First-principles data

The recoil ejection of N from the surface of GaN(0001) with 75% of a monolayer of Cl, counted per top Ga atom (kick along the outward normal to the N atom, which has 4 N-Ga bonds to the surface and lies 2.76 Å below the highest atom, 1.05 nm² cell at 0 K, one trajectory after a recoil of 12.44 eV) was studied in r2SCAN molecular dynamics, where its peak retarding force on the recoiling nitrogen atom equals 4.77 eV/Å, its displacement of N along the outward surface normal at the maximum restoring force equals 1.34 Å, its trajectory angle to the surface normal upon detachment of the nitrogen equals 17 deg, its in-plane Ek of the N recoil as it escapes the surface equals 0.09 eV, its kinetic energy of the substrate when N clears the surface equals 1.33 eV and its Δr_max of the slab atoms as the ejected N comes clear equals 1.21 Å.